DFT results

Calculations on the gas-phase dissociative ionization e⁻ + TaCl5(NCMe) → TaCl5 + MeCN⁺ + 2 e⁻ (NCMe: acetonitrile) with r²SCAN-D4//ωB97X-D3(BJ) (remark: not checked against measurements) yield a thermochemical threshold energy at 0 K of 12.53 eV. Calculations on the dissociative (e,2e) ionization of gas-phase YCl2(NCO) to NCO⁺ and neutral YCl2 with B2GP-PLYP-D3(BJ)//ωB97X-D3(BJ) (remark: not checked against measurements) yield a thermochemical threshold energy at 0 K of 17.09 eV. With ωB97M-V//ωB97X-D3(BJ), we obtain for the gas-phase dissociative electron attachment e⁻ + Hf(SiH3)(OMe)3 → Hf(OMe)3⁻ + SiH3 (remark: not checked against measurements) a thermochemical threshold energy at 0 K of 2.63 eV. With B2GP-PLYP-D3(BJ)//ωB97X-D3(BJ), we obtain for the gas-phase dissociative electron attachment e⁻ + SiCl2(NEt2) → SiCl(NEt2) + Cl⁻ (remark: not checked against measurements) a thermochemical threshold energy at 0 K of -0.83 eV. Calculations on the gas-phase dissociative ionization e⁻ + GeH3(NHMe) → GeH2(NHMe) + H⁺ + 2 e⁻ with PBE0-D3(BJ)//ωB97X-D3(BJ) (remark: not checked against measurements) yield a thermochemical threshold energy at 0 K of 16.88 eV. Calculations on the gas-phase dissociative electron attachment e⁻ + SiF2ClI → SiF2I + Cl⁻ with ωB97M-V//ωB97X-D3(BJ) (remark: not checked against measurements) yield a thermochemical threshold energy at 0 K of 1.25 eV. Calculations on the electron-induced heterolytic cleavage SnFCl3 → SnCl3⁺ + F⁻ in the gas phase with B2GP-PLYP-D3(BJ)//ωB97X-D3(BJ) (remark: not checked against measurements) yield a thermochemical threshold energy at 0 K of 9.86 eV. Calculations on the gas-phase DI process e⁻ + Fe(CO)2(NO)2 → 2e⁻ + Fe(CO)2(NO)⁺ + NO with ωB97M-V//ωB97X-D3(BJ) (remark: not checked against measurements; spin-contaminated) yield a thermochemical threshold energy at 0 K of 8.66 eV.